monoclinic titanium disilicide (TiSi2) (C2/c), substitutional Nb impurity at the Ti site, sublattice concentration 1/10
functional: PET-OMAD-S (machine-learned potential)
substitution energy: 0.36 eV

orthorhombic Sr2Au3AgAl4 (C222), substitutional Ga impurity at the Al site (site 3 of 3), sublattice concentration 1/12
functional: r2SCAN+SOC
remark: doubtful: it includes the strain energy of another functional's geometry
substitution energy: -0.04 eV

monoclinic RuPt (C2/m), substitutional Ni impurity at the Pt site, sublattice concentration 1/18
functional: HSE
substitution energy: 0.33 eV

monoclinic Ba2BiSbO6, substitutional Hf impurity at the Bi site, sublattice concentration 1/4
functional: DFT-LDA
remark: doubtful: it includes the strain energy of another functional's geometry
substitution energy: -5.75 eV

tetragonal Ca4Bi2Sb (I-42d), substitutional Cd impurity at the Bi site, sublattice concentration 1/8
functional: HSE
substitution energy: 0.19 eV

tetragonal Ga3Al3P4As2 (P-4m2), substitutional Sn impurity at the Ga site (next to 4 As), sublattice concentration 1/12
functional: r²SCAN
substitution energy: 1.87 eV

triclinic Y6P3TeSe2 (P-1), substitutional Br impurity at the Se site, sublattice concentration 1/6
functional: GGA-PBEsol
substitution energy: 0.94 eV

orthorhombic Sr2Pd4Zn5 (Fmmm), substitutional In impurity at the Zn site (site 3 of 3), sublattice concentration 1/15
functional: PET-OMat-S (machine-learned potential)
substitution energy: 0.08 eV

chalcopyrite zinc silicon phosphide, substitutional Fe impurity at the Si site, sublattice concentration 1/8
functional: r2SCAN+rVV10
substitution energy: 2.05 eV

tetragonal ordered In0.25Ga0.5Al0.25As (P-42m), substitutional Pb impurity at the In site, sublattice concentration 1/4
functional: HSE
remark: doubtful: it includes the strain energy of another functional's geometry
substitution energy: 1.93 eV

hexagonal Zr5Ge3 (P6_3/mcm), substitutional Ta impurity at the Zr site (15-fold site), sublattice concentration 1/20
functional: PET-OMAD-S (machine-learned potential)
substitution energy: 1.10 eV

CaGeO3 perovskite (Pnma), Sc substituting for Ca, 1 in 8
functional: HSE
remark: doubtful: it includes the strain energy of another functional's geometry
substitution energy: 0.42 eV

Sr2ZrTiO6 (C2/m), Ag substituting for Sr, 1 in 6
functional: HSE
remark: doubtful: it includes the strain energy of another functional's geometry
substitution energy: 7.70 eV

trigonal NbTi2Si3C6 (P3m1), substitutional Sc impurity at the Ti site (site 1 of 2), sublattice concentration 1/6
functional: HSE
substitution energy: 0.32 eV

hexagonal zinc telluride (ZnTe) (P6_422), substitutional Ti impurity at the Zn site, sublattice concentration 1/12
functional: r²SCAN
substitution energy: 0.04 eV

tetragonal TiMnO4 (I-4m2), substitutional Fe impurity at the Mn site, sublattice concentration 1/5
functional: rSCAN
remark: doubtful: it includes the strain energy of another functional's geometry
substitution energy: 2.00 eV

Nb5Si4 (P63/mcm), Ge substituting for Si (8-fold site), 1 in 16
functional: HSE
substitution energy: 0.68 eV

tetragonal NbCuAl2 (P4/mmm), substitutional Pd impurity at the Cu site, sublattice concentration 1/8
functional: GGA-PBEsol
substitution energy: -0.79 eV

rhombohedral sodium hydrogen sulfide (NaHS) (R3m), substitutional Te impurity at the S site, sublattice concentration 1/12
functional: rVV10
remark: doubtful: it includes the strain energy of another functional's geometry
substitution energy: 1.54 eV

MgZn2O3 (P21/m), Cd substituting for Zn (site 2 of 2), 1 in 8
functional: MACE-MPA-0 (machine-learned potential)
substitution energy: 1.09 eV

tetragonal ordered ZrIn0.5Al0.5 (I4/mmm), substitutional Fe impurity at the Al site, sublattice concentration 1/8
functional: MACE-MPA-0 (machine-learned potential)
substitution energy: 1.01 eV

orthorhombic TiCoGe (Pnma), substitutional Al impurity at the Ge site, sublattice concentration 1/8
functional: HSE
substitution energy: 0.64 eV

tetragonal V7Pd (I4/mmm), substitutional Ni impurity at the Pd site, sublattice concentration 1/4
functional: MACE-MPA-0 (machine-learned potential)
substitution energy: 0.23 eV

Mo2GaC MAX phase (P6_3/mmc), substitutional Hf impurity at the Mo site, sublattice concentration 1/16
functional: MS-PBEl
remark: doubtful: it includes the strain energy of another functional's geometry
substitution energy: -1.51 eV